(11-20)-oriented Sc2N surface (P6_3mc, #186), slab thickness = 8.0 Å by HSE06 => N(E) within ~0.2 eV of EF 0.713 states/eV per atom
HfWSi (Pnma), Nb substituting for Hf, 1 in 8 by PBEsol => substitution energy E_sub 0.71 eV